Calculated properties

With rev-vdW-DF2, we obtain for the reaction HCOOH* → COOH* + H* on Ru(0001) precovered with 1.9 chd per nm² (1.59 nm² cell, chd: 1,3-cyclohexadiene) (remark: not checked against measurements) a reaction energy (each species adsorbed separately) of -0.75 eV.
With PBE0-D3(BJ) on r²SCAN+rVV10 geometries, we obtain for the reaction P-O + HBr → P-Br + H-O of one molecule with one P-O bond in amorphous phosphosilicate with a 1:8 phosphorus-to-silicon atom ratio (represented by Si₃₂P₄O₇₄) (mean from a sample of 3 typical bonds) (remark: the same calculation in r2SCAN+rVV10 missed its lab check on reaction energies; the glass is a bond-switching model) a reaction energy (from the free gas and the empty glass, negative if favourable) of 0.97 eV.
Calculations on BH₃* → BH₂* + H* on Ir(111) with 1.9 hfac ligands per nm² preadsorbed (1.61 nm² cell, hfac: hexafluoroacetylacetonate) with rev-vdW-DF2 (remark: not checked against measurements) yield a reaction energy (each species adsorbed separately) of 0.05 eV.
Calculations on the etch step (*Si)2CCl2 + Cl(g) → (*Si)CCl3 + *Si• (Cl• breaking the C-Si back bond, from the C side; once the site has reacted with 1 Cl2; C in place of the reacting Si atom) on Si(100)-(2×1), with one Cl on each dimer atom (1.18 nm² cell) with r²SCAN+rVV10 (remark: not checked against measurements; includes the strain of a crowded layer; other bonds change too; without the halogen atom's spin-orbit coupling) yield a reaction energy (from the separated reactants to the product) of -2.75 eV.
With r²SCAN+rVV10//rev-vdW-DF2, we obtain for the reaction Si2Cl6* → 2 SiCl3* on Mo/Si-terminated tetragonal MoSi2(110) (remark: not checked against measurements) a reaction energy (each species adsorbed separately) of -1.01 eV.
Calculations on the surface step SiH₃OC(CF₃)(CHC(CF₃)(O))* → SiH₂OC(CF₃)(CHC(CF₃)(O))* + H* on the Rh(100) surface with r²SCAN+rVV10//rev-vdW-DF2 (remark: not checked against measurements) yield a reaction energy (each species adsorbed separately) of -1.30 eV.
Calculations on the reaction Al(C2H5)2(EtCp)* → Al(C2H5)2* + (EtCp)* on Al-terminated NiAl(100) with r²SCAN+rVV10//rev-vdW-DF2 (remark: this method puts whole depositions too far uphill; an adsorbate's ring lies on the surface, and has nearly left its metal) yield a reaction energy (each species adsorbed separately) of -0.81 eV.
Calculations on the reaction AlClF* → AlCl* + F* on Al-terminated D023-ZrAl₃(110) with r²SCAN+rVV10//rev-vdW-DF2 (remark: this method puts whole depositions too far uphill) yield a reaction energy (each species adsorbed separately) of 0.24 eV.
Calculations on the reaction Mg-O-H* + ZnEt2 → Mg-O-ZnEt* + C2H6 (next cycle's ligand exchange; following O-H* + MgCp2 → O-Mg(C5H5)* + CpH and then O-Mg(C5H5)* + H2O → O-Mg(OH)* + CpH; the grafted Mg is bonded to two O and one OH of the surface) on (101) face of α-cristobalite (SiO₂) bearing 4.9 single silanols (≡Si–OH) per square nanometre (cell area 1.63 nm²) with RPBE//r²SCAN+rVV10 (remark: not checked against measurements; other bonds change too; the starting surface has a lower form) yield a reaction energy (from the separated reactants to the separated products) of -1.62 eV, a reaction energy (from the separated reactants to the adsorbed products, before desorption) of -1.20 eV and a desorption energy of the gaseous product of -0.42 eV.
Calculations on the reaction Si(CH3)2(CHCH2)* → Si(CH3)2* + CH2CH* on Al/Cu-terminated θ-CuAl2(101) with optB88-vdW//rev-vdW-DF2 (remark: not checked against measurements) yield a reaction energy (each species adsorbed separately) of 0.16 eV.
With rev-vdW-DF2, we obtain for the reaction CH3CH2CH2C* → CH3CH2CHC* + H* on Al/Ru-terminated RuAl(110) (remark: not checked against measurements) a reaction energy (each species adsorbed separately) of 0.00 eV.
With optB88-vdW//rev-vdW-DF2, we obtain for the reaction H2* → 2 H* on Ru/Si-terminated CsCl-type RuSi(110) precovered with 6.2 P per nm² (supercell area of 0.97 nm²) (remark: not checked against measurements) a reaction energy (each species adsorbed separately) of 0.07 eV.
Calculations on the reaction O-H* + ZrBr4 → O-ZrBr3* + HBr (first ligand exchange) on (1̄11) surface of monoclinic HfO₂, hydroxylated with 2.3 terminal and 2.3 bridging OH per nm² (cell area 1.31 nm²) with HSE06-D3(BJ)//r²SCAN+rVV10 (remark: not checked against measurements) yield a reaction energy (from the separated reactants to the separated products, at the best site found) of -2.12 eV.
With rev-vdW-DF2 on r²SCAN+rVV10 geometries, we obtain for the reaction Ga-O + CH3OH → Ga-OCH3 + H-O of one molecule with one Ga-O bond in InGaZnO₄ with an amorphous structure (at one 1.85 Å bond picked as typical, with the attacked Ga bonded to 4 O, and the leaving O to 1 Ga, 1 Zn and 1 In at angles of 112° and 119° to the bond) (remark: the same calculation in r2SCAN+rVV10 missed its lab check on reaction energies; a learned potential made the glass; other bonds change too; the search is unsure in glasses with a metal; the molecule falls apart with no barrier; the attacked bond doesn't fully break) a reaction energy (from the free gas and the empty glass, negative if favourable) of 2.43 eV.
Calculations on SiHI₂* dissociation into SiI₂* and H* on Si-terminated Mo₃Si(110) with 4.4 preadsorbed Cl atoms per nm² (supercell area of 1.35 nm²) with optB88-vdW//rev-vdW-DF2 (remark: not checked against measurements; the layer rearranges into a higher form than its reference, and a lower one may exist) yield a reaction energy (each species adsorbed separately) of 0.27 eV.
Calculations on the reaction TaH2(NH2)Cp2* → TaH(NH2)Cp2* + H* on N-terminated ε-TaN(10-11) with rev-vdW-DF2 (remark: this method puts whole depositions too far uphill; an adsorbate's ring lies on the surface, and has nearly left its metal) yield a reaction energy (each species adsorbed separately) of -0.67 eV.